ordered Ta0.5Nb0.5C (space group Pmm2, No. 25) by DFT-LDA → volume 11.1 Å³ per atom